DFT results

strontiofluorite (SrF$_2$); r²SCAN+rVV10; density: 4.36 g/cm3; energy relative to the most stable decomposition products: -860 meV/atom; cohesive energy: 5.52 eV per atom [observed: density 4.286 g/cm³ (260 K), cohesive energy 5.28 eV per atom (heats of formation)]
Ba2ScGaO5 [Imma]; DFT (PBEsol); mean atomic volume: 15.0 Å3/atom
Ag3ICl2 [Cmcm]; r²SCAN+rVV10; mean atomic volume: 23.4 Å3/atom
doped AlGaAs$_2$ layer (d = 1 µm, N = 1·10¹⁵ cm⁻³); VASP (mBJ); reverse breakdown voltage: 41.8 V; electric field for a hole ionisation coefficient of 10⁴ cm⁻¹: 0.456 MV/cm
delafossite CuAlO2 [R-3m], (01-12) surface; r2SCAN meta-GGA; surface energy γ: 1.09 J/m2
rock-salt ScAs [Fm-3m]; DFT (PBE); density: 4.83 g/cm3; energy relative to the most stable decomposition products: -403 meV/atom; cohesive energy: 4.93 eV per atom; Fermi-level density of states: 0.14 per eV per atom [observed: cohesive energy 945 kJ/mol (heats of formation)]
Ni$_2$MgEr$_2$ [P4/mbm]; r2SCAN meta-GGA; density: 8.19 g/cm3; energy relative to the most stable decomposition products: 10 meV/atom; Fermi-level density of states: 0.70 per eV per atom
Al$_{11}$AcSiO$_{17}$N$_2$ [P6$_3$mc]; HSE06 hybrid DFT; calculated energy gap: 6.00 eV
calculated Ga$_3$InSb$_4$ structure; DFT (PBEsol); formation energy relative to the binaries: 13.3 meV/atom
PbCdSb$_2$As$_4$P$_8$ [Pnma], $\mathrm{H_{i}}$ center; the study of a defect (r²SCAN, against HSE06's band edges); defect formation enthalpy at mid-gap E$_F$ under the growth conditions most favourable to the defect: 1.44 eV; H⁺ interstitial formation energy at the valence band edge: 0.94 eV
OV (q = 0) with three side-site C atoms in zinc-blende SiC under applied strain components of +2%, +2% and −2%; r²SCAN with broken-symmetry determinants; E$_S$ − E$_T$: 0.15 eV
ThBi$_2$O$_4$Cl$_2$ [I4/mmm]; r²SCAN+D4; mean atomic volume: 17.3 Å3/atom
GaPd$_2$(0 0 1) [Pnma]; PET-MAD, on a structure that it relaxed and DFT didn't; adsorption energy of atomic carbon with the structure optimized and evaluated by a machine-learning potential: 3.16 eV; CH$_3$ adsorption energy from relaxation with a machine-learned potential: 0.73 eV; adsorption energy difference E$_{ads}$(C) − E$_{ads}$(CH$_3$) from MLIP relaxations: 2.43 eV
FeMnSb [P4/nmm]; r2SCAN meta-GGA; mean atomic volume: 17.6 Å3/atom
cubic SnBaO$_3$; HSE06 hybrid DFT; calculated minimum direct energy gap: 3.08 eV [observed: smallest direct gap 3.5 eV (single crystal, onset of direct absorption, approximate, ellipsometry)]
TiMgF$_6$ [R$\bar{3}$]; r2SCAN meta-GGA; hole self-trapping energy: 1.78 eV; separation between the STH level and the top of the valence band: 4.21 eV; hole polaron hopping barrier: 0.34 eV